DFT results

OFR2 predicts that Au2SrSiSSe3 (P1) has a volume of 25.3 Å³/atom.

TASK predicts that AlAsSiS (P3m1) has an electron effective mass of 0.58 m_e.